monoclinic ordered Mg₀.₅Zn₀.₅O [Cm, No. 8], +0.75% (001) biaxial strain
functional: PBEsol
static permittivity: 7.6

cubic calcium fluoride [Fm-3m, No. 225]
functional: revPBE
static permittivity: 9.9
experiment: static permittivity 6.47